Simulation summary

Sn on Zn's site near the interface of amorphous Al2O3 on ZnO(11-20), 2.3 Å into the ZnO from interface 1; HSE06 (remark: one site in one model; shallow levels aren't counted); defect charge q stable over the whole ZnO bandgap 2 e
amorphous mixed oxide of indium, gallium and zinc in the atomic proportions 1:4:1, O atom (bonded to 3 Ga; to 4 Ga without the defect; 3.66 Å from the defect) at an O vacancy holding two H (charge +2; as one H on metal and a hydroxyl; the missing O was bonded to 1 In, 1 Ga and 1 Zn; nearest metals Ga at 2.0 Å, In at 2.2 Å, Zn at 2.2 Å, Ga at 3.2 Å and Ga at 3.8 Å); r²SCAN (remark: such values missed their lab check; a learned potential made the glass); ¹⁷O quadrupole coupling constant (C_Q) 5.42 MHz; ηQ 0.49
Si(110), with one H on each top Si atom, etch step (*Si)(*SiH)2Si• + IF5(g) → (*Si)(*SiH)2SiF + IF4(g) (the dangling bond taking F from IF5), 1.25 nm² cell; r2SCAN+rVV10 (remark: its k-points omit Γ, so the gap may be too wide); vacuum-referenced energy of the slab's lowest unoccupied state after reaction and desorption of any volatile product -3.37 eV
product complex (PC) for Si(NH2)3(OCH3) + NH3 → Si(NH2)4 + CH3OH (protolysis, gas phase), singlet spin state; ωB97X-D3(BJ); ΔS with respect to the free reactants at 298 K and 1 bar -143.7 J/(mol K); q_Hirshfeld (first reactant fragment) -0.06 e